{"compound": "Mg2Mn3O7", "space_group": "P-1", "method": "HSE06", "calculated band gap [eV]": 2.19}
{"compound": "TiNi9Ge2", "space_group": "P4/mmm", "method": "r2SCAN", "remark": "metallic, and in good metals electrons carry most of the heat", "bulk over shear modulus": 2.27, "longitudinal sound speed [km/s]": 6.17, "transverse sound speed [km/s]": 3.25, "mean sound speed [km/s]": 3.63, "Debye temperature [K]": 484, "minimum lattice thermal conductivity [W/(m K)]": 1.4}
{"compound": "Sc3RhO", "space_group": "Cmcm", "method": "r2SCAN", "states at the Fermi level [per eV per atom]": 0.80}
{"compound": "Sr2LaMg2In2", "space_group": "R-3m", "method": "r2SCAN", "electrons per atom (filled shells, La 5d)": 2.6, "band centre from the Fermi level (filled shells, La 5d) [eV]": -1.85, "electrons per atom (filled shells, La 4f)": 0.1, "band centre from the Fermi level (filled shells, La 4f) [eV]": -0.99, "electrons per atom (filled shells, In 5s)": 1.4, "band centre from the Fermi level (filled shells, In 5s) [eV]": -5.62}
{"compound": "Sr2NiHfO6", "space_group": "Fm-3m", "method": "r²SCAN+U", "electron density of states mass [m_e]": 4.7, "effective density of conduction states at 300 K [per cm³]": 2.6e+20, "distance to the next conduction band [eV]": 0.00, "hole mass [m_e]": 1.9, "hole density of states mass [m_e]": 5.5, "effective density of valence states at 300 K [per cm³]": 3.3e+20}
{"compound": "PdAgAuIn", "space_group": "I-4m2", "method": "r2SCAN", "bulk modulus [GPa]": 129}
{"compound": "monoclinic ErP5O14", "method": "HSE06", "remark": "4f levels left out", "calculated band gap [eV]": 7.49}
{"compound": "Y2W2O7", "space_group": "C2/m", "method": "r²SCAN+U", "elastic constant (C44) [GPa]": 98.1, "elastic constant (C55) [GPa]": 89.5, "elastic constant (C66) [GPa]": 99.3, "elastic constant (C15) [GPa]": 9.0, "elastic constant (C25) [GPa]": -5.0, "elastic constant (C35) [GPa]": 9.3}